Calculated properties

Crystal & Space group & Theory & Bulk elastic modulus [GPa] \\
\hline
BiSbSeTe$_{2}$ & R3m & PBE+D3(BJ) & 41 \\
YScSi2O7 & C2 & PBE & 143 \\
Rh$_{3}$Fe$_{3}$SiGe$_{2}$ & P-6 & SevenNet-l3i5 (machine-learned potential) & 169 \\
matteuccite (NaH$_{3}$SO$_{5}$) & - & PBEsol & 25 \\
Ni$_{3}$Pd & P4/mmm & PET-OMat-S (machine-learned potential) & 186 \\
SnGa$_{2}$Ag$_{9}$ & P-3m1 & PBEsol & 106 \\
CdZnBeTe$_{3}$ & Cc & PBEsol & 50 \\
Pt$_{5}$NiFe$_{2}$ & I4/mmm & PET-OMat-S (machine-learned potential) & 157 \\